Task: estimate the r2SCAN result for Fe3Al (triiron aluminide) [P63/mmc].
Answer: colour CIELAB (L*) 81, colour CIELAB (a*) 1, colour CIELAB (b*) 3 and colour CIELAB (C*) 3

Q: What does r2SCAN give for Pd2GaAl4 [R-3m]?
A: The colour CIELAB (L*) is 81, the colour CIELAB (a*) is 11, the colour CIELAB (b*) is 4 and the colour CIELAB (C*) is 11.

Q: What does r2SCAN give for ordered Mg4.5Zn0.5Ga [P4/mmm]?
A: The colour CIELAB (L*) is 93, the colour CIELAB (a*) is 2, the colour CIELAB (b*) is 1 and the colour CIELAB (C*) is 2.

Task: estimate the r2SCAN result for perovskite-type HoRh3B.
Answer: colour CIELAB (L*) 78, colour CIELAB (a*) 3, colour CIELAB (b*) -7 and colour CIELAB (C*) 8

Task: estimate the r2SCAN result for Co2Ga3 [P-3m1].
Answer: colour CIELAB (L*) 68, colour CIELAB (a*) 2, colour CIELAB (b*) 0.00 and colour CIELAB (C*) 2

Q: What does r2SCAN give for YPd4CuIn2 [R-3m]?
A: The colour CIELAB (L*) is 76, the colour CIELAB (a*) is 5, the colour CIELAB (b*) is 10 and the colour CIELAB (C*) is 12.

Q: What does r2SCAN give for MAB phase Mo2AlB2?
A: The colour CIELAB (L*) is 72, the colour CIELAB (a*) is 1, the colour CIELAB (b*) is -10 and the colour CIELAB (C*) is 10.

Task: estimate the r2SCAN result for Nb2Ru2In [Cmcm].
Answer: colour CIELAB (L*) 81, colour CIELAB (a*) -1, colour CIELAB (b*) 0.00 and colour CIELAB (C*) 1

Task: estimate the r2SCAN result for Y2PtAg3 [Pmm2].
Answer: colour CIELAB (L*) 81, colour CIELAB (a*) 2, colour CIELAB (b*) 16 and colour CIELAB (C*) 16

Q: What does r2SCAN give for Pd6AgAu5 [P2/m]?
A: The colour CIELAB (L*) is 80, the colour CIELAB (a*) is 1, the colour CIELAB (b*) is 6 and the colour CIELAB (C*) is 6.

Task: estimate the r2SCAN result for Zr6OS [R-3].
Answer: colour CIELAB (L*) 78, colour CIELAB (a*) 1, colour CIELAB (b*) 0.00 and colour CIELAB (C*) 1

Task: estimate the r2SCAN result for Zr3NbSn2C2 [P3m1].
Answer: colour CIELAB (L*) 74, colour CIELAB (a*) 0.00, colour CIELAB (b*) -1 and colour CIELAB (C*) 1

Q: What does r2SCAN+rVV10 give for SrNiSb [C2/m]?
A: The colour CIELAB (L*) is 69, the colour CIELAB (a*) is 1, the colour CIELAB (b*) is 7 and the colour CIELAB (C*) is 7.

Q: What does r2SCAN give for Y4AgSe3 [Cmmm]?
A: The colour CIELAB (L*) is 72, the colour CIELAB (a*) is -4, the colour CIELAB (b*) is 15 and the colour CIELAB (C*) is 16.

Q: What does r2SCAN give for Ca2IrAuN [P4/mmm]?
A: The colour CIELAB (L*) is 79, the colour CIELAB (a*) is 1, the colour CIELAB (b*) is 1 and the colour CIELAB (C*) is 2.

Q: What does r2SCAN give for PdIn2Ga3 [P63/mmc]?
A: The colour CIELAB (L*) is 93, the colour CIELAB (a*) is -1, the colour CIELAB (b*) is 2 and the colour CIELAB (C*) is 2.

Task: estimate the r2SCAN result for DyAuGe [P63mc].
Answer: colour CIELAB (L*) 83, colour CIELAB (a*) -4, colour CIELAB (b*) 2 and colour CIELAB (C*) 5

Q: What does r2SCAN give for IrPt5 [Cmmm]?
A: The colour CIELAB (L*) is 90, the colour CIELAB (a*) is -1, the colour CIELAB (b*) is 3 and the colour CIELAB (C*) is 3.

Q: What does r2SCAN give for Pr2MgNi2 [P4/mbm]?
A: The colour CIELAB (L*) is 83, the colour CIELAB (a*) is -1, the colour CIELAB (b*) is 1 and the colour CIELAB (C*) is 1.

Q: What does r2SCAN give for LuAsSe [Pnma]?
A: The colour CIELAB (L*) is 74, the colour CIELAB (a*) is -3, the colour CIELAB (b*) is 16 and the colour CIELAB (C*) is 16.

Q: What does r2SCAN give for W3Ru3Ir2 [Pmmm]?
A: The colour CIELAB (L*) is 84, the colour CIELAB (a*) is -1, the colour CIELAB (b*) is 0.00 and the colour CIELAB (C*) is 1.

Task: estimate the r2SCAN result for Sr2Au3 [Immm].
Answer: colour CIELAB (L*) 77, colour CIELAB (a*) 0.00, colour CIELAB (b*) 8 and colour CIELAB (C*) 8

Task: estimate the r2SCAN+rVV10 result for Sr2Ag4SnSb3 [P-4m2].
Answer: colour CIELAB (L*) 67, colour CIELAB (a*) 5, colour CIELAB (b*) -6 and colour CIELAB (C*) 8

Q: What does r2SCAN give for TiFeIr4Zn2 [P4/mmm]?
A: The colour CIELAB (L*) is 80, the colour CIELAB (a*) is 1, the colour CIELAB (b*) is -1 and the colour CIELAB (C*) is 1.

Q: What does r2SCAN give for BaAu3P [Cmcm]?
A: The colour CIELAB (L*) is 75, the colour CIELAB (a*) is 0.00, the colour CIELAB (b*) is 7 and the colour CIELAB (C*) is 7.

Q: What does r2SCAN give for Sc2TiPt3 [Immm]?
A: The colour CIELAB (L*) is 78, the colour CIELAB (a*) is -5, the colour CIELAB (b*) is 7 and the colour CIELAB (C*) is 8.

Task: estimate the r2SCAN result for YPdIn6 [P4/mmm].
Answer: colour CIELAB (L*) 86, colour CIELAB (a*) 0.00, colour CIELAB (b*) -2 and colour CIELAB (C*) 2

Q: What does r2SCAN give for CaRh4Si2 [P42/mnm]?
A: The colour CIELAB (L*) is 81, the colour CIELAB (a*) is -1, the colour CIELAB (b*) is -3 and the colour CIELAB (C*) is 3.

Q: What does r2SCAN give for LaCuAl4 [Cmcm]?
A: The colour CIELAB (L*) is 84, the colour CIELAB (a*) is 0.00, the colour CIELAB (b*) is -1 and the colour CIELAB (C*) is 1.

Q: What does r2SCAN+rVV10 give for Cu2Se (cuprous selenide) [C2/m]?
A: The colour CIELAB (L*) is 69, the colour CIELAB (a*) is 2, the colour CIELAB (b*) is 7 and the colour CIELAB (C*) is 7.

Q: What does r2SCAN give for CaAgAuAl2 [Imm2]?
A: The colour CIELAB (L*) is 85, the colour CIELAB (a*) is 1, the colour CIELAB (b*) is 9 and the colour CIELAB (C*) is 9.

Q: What does r2SCAN give for Sr3Pd3Zn2 [Cmcm]?
A: The colour CIELAB (L*) is 79, the colour CIELAB (a*) is -1, the colour CIELAB (b*) is 9 and the colour CIELAB (C*) is 9.